Computed values

formula & system & method & remark & result \\
\hline
freestanding (001)-oriented ZrO$_2$ thin film 12 cation layers thick, cut from the ferroelectric orthorhombic Pca2_1 phase & spontaneous polarization along c, (1×2) supercell, 1 O²⁻/53 Å² shifted from the − face to the + face & one-shot HSE06 on r²SCAN+rVV10 orbitals and geometries & not checked against measurements; rough, as the bare film leaves this phase & reaction energy per pair of charges placed on the surfaces, relative to the clean slab (negative if favourable) 2.164 eV \\
a free-standing (011) film of 8 cation layers cut from polar orthorhombic (Pca21) Hf0.5Zr0.5O2 & polar axis c, Hf and Zr in alternate planes, with 4 H2O taken up on each face per 37 Å² cell & LDA on r²SCAN+rVV10 geometries & the same calculation in r2SCAN+rVV10 missed its lab check; includes the effect of the field from its faces' net charge; rough, as the bare film leaves this phase & integral adsorption energy per H$_2$O, starting from the uncovered film (negative for exothermic uptake) -1.386 eV \\
freestanding (001)-oriented HfO$_2$ thin film 8 cation layers thick, cut from the ferroelectric orthorhombic Pca2_1 phase & spontaneous polarization along c, (1×2) supercell, 1 O²⁻/52 Å² shifted from the − face to the + face & PBEsol on r²SCAN+rVV10 geometries & not checked against measurements; rough, as the bare film leaves this phase & reaction energy per pair of charges placed on the surfaces, relative to the clean slab (negative if favourable) 3.466 eV \\